Calculated properties

ferroelectric orthorhombic HfO2, F-H pair (F_O–H_i), charge -2, at a 3-fold site of O, C1 symmetry, atom: the defect's H, with 3 Hf, 3 O and 1 F as neighbours by r2SCAN -> on-site force constant (stiffest axis, with all other atoms held) 11.0 eV/Å², on-site force constant (middle axis, with all other atoms held) 6.32 eV/Å², on-site force constant (softest axis, with all other atoms held) 2.47 eV/Å², harmonic zero-point energy with H less that with D 69 meV
amorphous In-Zn mixed oxide with a molar In-to-Zn ratio of 2:1, Zn atom (with a share of the trapped electrons; neighbours O at 1.97, 2.07 and 2.14 Å; nearest metal In at 2.60 Å; 1.72 Å from the defect) at an O vacancy (charge 0; the missing O was bonded to 1 In and 2 Zn; nearest metals Zn at 1.7 Å, In at 1.8 Å, Zn at 2.4 Å, In at 3.5 Å and In at 3.5 Å) by HSE06 on r²SCAN geometries (remark: such values missed their lab check; a learned potential made the glass; includes a lasting rearrangement of the glass) -> quadrupole coupling C_Q of ⁶⁷Zn 23.5 MHz, field-gradient asymmetry η 0.72
amorphous La2Si2O7, one He atom, at one cell's bottleneck, in a ring of 2 La, 2 Si and 4 O atoms, centred 1.91 Å from the nearest atom of the undisturbed glass, closest contact He to O 2.24 Å, at the transition state by r²SCAN+rVV10 (remark: a learned potential made the glass) -> harmonic wavenumber of the guest with the glass held still (highest mode) 650 cm-1, harmonic wavenumber of the guest with the glass held still (2nd highest mode) 460 cm-1
amorphous In-Zn oxide (In:Zn = 5:1), In atom (bonded to 5 O; to 6 O without the defect; 2.28 Å from the defect) at an O vacancy (charge 0; the missing O was bonded to 4 In; nearest metals In at 1.9 Å, In at 1.9 Å, In at 2.3 Å, In at 2.4 Å and In at 3.8 Å) by r2SCAN (remark: not checked against measurements; a learned potential made the glass; it may ionize in a larger cell; with the core hole its sign may differ) -> initial-state In 1s binding-energy shift (relative to its element's mean in the defect-free film) 0.38 eV, initial-state In 1s binding-energy shift (relative to the same atom without the defect) 0.51 eV
Dy2O3 (Ia-3), O-site Se (SeO) by G₀W₀@r²SCAN + r²SCAN relaxation energies (remark: an unsure finite-size correction; the carriers may be the host's own; a charge may not be stable; the host's gap may be too narrow; not converged with the cell's size; not checked against measurements; 4f levels left out) -> transition level above valence band (+6/+4) 0.43 eV
α-cristobalite SiO2(101) slab with single (Q3) silanols at a coverage of 4.9 nm⁻², O atom (in C4H12NO3Si; bonded to O and Si) of the adsorbed product of the step O-SiMe2(NMe2)* + O3 → O-SiMe(NMe2)(OOOMe)* (earlier: SiMe2(NMe2)2 binds at O-H and loses NMe2 as HNMe2), areal coverage of 0.61 per square nanometer by r²SCAN+rVV10 (remark: the product may have lower forms) -> bond length O-O 1.51 Å, bond length O-Si 1.66 Å, height above the adsorbate-free surface's top heavy atom 2.7 Å
bare ruthenium (0001) substrate, band of the antisymmetric N-H stretch of NH2 bonded to two Ru (one mode per cell) at the reacting site before the step NH2* → NH* + H* (earlier: NH2 is adsorbed alone), computational cell 1.0 nm² in area by PBEsol (remark: such values missed their lab check in r2SCAN+rVV10) -> harmonic wavenumber 3408 cm-1
Rh(C2H4)2(acac) + Si2H6 → Rh(C2H4)2(SiH3)2(acac) (gas phase, oxidative addition), acac: acetylacetonate by ωB97X-D3(BJ) -> Si-Si distance (broken bond, in the product) 3.06 Å, Si-Si Mayer bond order (broken bond, in the product) 0.09, Rh-Si distance (new bond in the product) 2.31 Å, Rh-Si Mayer bond order (new bond in the product) 0.91, Hirshfeld charge on the Rh in the product 0.31 e
N on O's site with added F near the interface of amorphous SiO2 on amorphous InGaZnO4, 1.3 Å into the amorphous InGaZnO4 from interface 1 by HSE06 (remark: one site in one model; the glass itself may hold the carrier; includes a wider rearrangement of the stack; an unsure charge correction; its depth differs with its charge; this method missed its lab check) -> transition level above valence band of amorphous InGaZnO4 (+6/+4) 0.99 eV, transition level above valence band of amorphous InGaZnO4 (+4/+2) 2.03 eV, transition level above valence band of amorphous InGaZnO4 (+2/-1) 2.58 eV, transition level above valence band of amorphous InGaZnO4 (+2/-2) 2.55 eV
HfO4Zr (Pc), F-Ga pair (FO–GaHf), polar orthorhombic phase, Hf and Zr in alternate (001) planes, charge +1, spin 1/2, on the O site with 2 Hf and 1 Zr at a mean 2.11 Å, about C1 symmetry, nucleus: O with 1 Ga at 2.02 Å, 1 Zr at 2.37 Å and 1 Hf at 2.40 Å, with the most spin by HSE06 (remark: a lower, rearranged state exists) -> net p spin on the atom (in its PAW sphere) 0.705 electrons
otherwise H-saturated Si(110) surface, band of the rock of PH2 bonded to Ge (one mode per cell) at the reacting site after the step PH3(g) → PH2* + H* (at two bonded surface atoms (bare Ge and bare Ge)), computational cell 1.3 nm² in area by rev-vdW-DF2 (remark: the product may have lower forms) -> harmonic wavenumber 653 cm-1
substitutional Al at the Si site near the interface between SiO2 and the polar faces of 4H-SiC, 1.4 Å into the 4H-SiC from interface 2, the C face, (000-1), of 4H-SiC against SiO2, at a site bonded to 4 C, Fermi level at the VBM of 4H-SiC, against fcc Al and Si by HISS (remark: one site in one model; a hybrid's energy for a metal is a doubtful reference; not checked against measurements) -> formation energy (charge 0) 1.84 eV, formation energy (charge -1) 2.94 eV
Ni3Si (Pm-3m), Cl_i migration, HCl/H2 atmosphere at 1 bar per gas, treated as a dilute solid solution with no compound precipitation by RPBE + harmonic transition-state theory on rescaled r²SCAN geometries and vibrations (remark: not checked against measurements; the small cell strains the interstitial, raising its energy; the small cell strains the saddle, raising its energy; reaching this path from the most stable site may cost more) -> log10 of the permeability in atoms/(m s) (100 °C) -80.0, log10 of the permeability in atoms/(m s) (400 °C) -36.7, log10 of the permeability in atoms/(m s) (800 °C) -16.5
gaseous SiH3(OSiMe3), name: (trimethylsiloxy)silane by binary-encounter-Bethe (BEB) theory on G0W0 levels//ωB97X-D3(BJ) (remark: not checked against measurements) -> electron-impact ionization rate coefficient (Maxwellian electrons, kT = 2 eV) 2.9e-16 m³/s, electron-impact ionization rate coefficient (Maxwellian electrons, kT = 3 eV) 2.9e-15 m³/s, electron-impact ionization rate coefficient (Maxwellian electrons, kT = 5 eV) 2.2e-14 m³/s, electron-impact ionization rate coefficient (Maxwellian electrons, kT = 10 eV) 1.2e-13 m³/s
surface reaction Al(CH3)3I* → Al(CH3)3* + I* over η2-CuAl(001) (Al/Cu termination, b < c < a setting) by harmonic transition-state theory on RPBE//rev-vdW-DF2 (remark: only an estimate, as no saddle converged) -> log10 of the forward rate constant in s⁻¹ (200 °C) 9.5, log10 of the forward rate constant in s⁻¹ (300 °C) 10.2, log10 of the forward rate constant in s⁻¹ (400 °C) 10.7, log10 of the backward rate constant in s⁻¹ (300 °C, per site at unit coverages) 8.3
O diffusion into the stepped Ir(211) surface, most weakly bound atom of a 15.1 atoms/nm² O adlayer (11 per cell), the rest remaining adsorbed, from its most stable subsurface site within 2.15 Å of the surface to its most stable site at a depth of 2.15–4.3 Å by RPBE on rescaled rev-vdW-DF2 geometries (remark: not checked against measurements) -> overall barrier (without zero-point energy) 3.68 eV
AlRu (Pm-3m), Ca diffusion by exchange with a vacancy, Ru sublattice, paired with V_Ru, rich limits at the elemental references or the onset of spontaneous vacancy formation, other compounds not considered by optB86b-vdW on r²SCAN geometries (remark: the same calculation in r2SCAN missed its lab check; an upper bound; diffusion in real samples may be far faster) -> activation energy of diffusion with equilibrium vacancies (Ru-rich) 3.53 eV, activation energy of diffusion with equilibrium vacancies (Al-rich) 2.27 eV
theta-Al2O3, Mg-Mg pair (MgAl–MgAl), charge 0, spin 1, on the Al site with 6 O at a mean 1.93 Å and the Al site with 6 O at a mean 1.93 Å, about Ci symmetry, nucleus: Mg with 6 O at 1.96 to 2.13 Å, part of the defect, 2.13 Å from the atom with the most spin, mean of 2 alike by DD-PBE0 on HSE06 geometries (remark: the sign means little, as η is near 1) -> quadrupole coupling eQVzz/h of ²⁵Mg 8.97 MHz
Cu (Fm-3m), Mn_Cu–S_Cu defect pair, supercell of 108 sites, pair distance 2.50 Å, ideal sites 2.53 Å apart, 4 shared host neighbours by r2SCAN -> magnetic moment of Mn 3.91 μB, magnetic moment of S 0.00 μB
rock salt AlN with Hf on 2.08% of the cation sites and C on 2.08% of the anion sites, stress-free, one quasi-random Al47HfCN47 cell by r²SCAN+rVV10 -> effective coordination number of Al 6.0, mean bond length of Al 2.024 Å, effective coordination number of Hf 6.0, mean bond length of Hf 2.122 Å, effective coordination number of N 6.0, mean bond length of N 2.026 Å
I in place of one Si atom in the top plane of the Mo/Si-terminated tetragonal MoSi2(110) surface, I relaxes off the site by rev-vdW-DF2 (remark: this method missed its lab check on pure metals) -> substitution energy (I taken from gaseous HI minus ½ H2, Si returned to solid Si) -0.92 eV, segregation energy (from the like site 4.5 Å deep, negative if this site is favored) -5.18 eV
Al3Ru2 (I4/mmm), Ru-site Nb (NbRu), rich limits from the elemental reference phases or the onset of spontaneous vacancy formation, neglecting secondary compound phases by RPBE on r²SCAN geometries (remark: not checked against measurements) -> solution energy (Ru-rich, Nb from bulk Nb) 1.66 eV, solution energy (Al-rich, Nb from bulk Nb) -0.02 eV
one Cs atom on free-standing monolayer 1H-MoSe2 with O in place of one Se of the upper face, where it lands from below by r²SCAN+rVV10 (remark: this method missed its lab check) -> height above the sheet's mid-plane -4.59 Å
wet-etch step in which aqueous HF2⁻ breaks the Si-N bond of the SiBN cluster model Si(NH2)3-NHBH2, plus 3 explicit H2O, etchant conc. 1 M, proceeding associatively by r²SCAN-D4/SMD//B3LYP-D4 (remark: this method missed its lab check) -> Gibbs energy of the first transition state relative to the separated reactants (Si-F forms and H transfer, 25 °C) 48.3 kJ/mol, Gibbs energy of the intermediate relative to the separated reactants (adduct, 25 °C) 41.8 kJ/mol, Gibbs energy of the second transition state relative to the separated reactants (Si-N breaks and H transfer, 25 °C) 48.1 kJ/mol